Calculated properties

When chlorine interstitial (Cl_i) in low-density amorphous InGaZnO4, density 5.53 g/cc (electron chemical potential at the CBM, ½Cl2 as the reservoir) is calculated with HSE06 (relaxed in HSE06) (remark: a learned potential made the glass; not checked against measurements), the std. dev. of formation energy over sites, q = -1 is 0.34 eV.